We ran r2SCAN on TmCuAsO (#129) and found that its optical transmission window width above the lowest-energy plasmon is 0.34 eV, its width of the hyperbolic energy window is 0.56 eV, its chroma √(a*² + b*²) is 11, its color coordinate L* is 46, its colour coordinate a* is 3 and its color coordinate b* is -11.
When Ti4NbC3N2 (#160) (spin-orbit: if heavy) is calculated with isotropic Eliashberg theory in r2SCAN, the Tc (iso. Eliashberg, r2SCAN, incl. any SOC correction) is 7.1 K.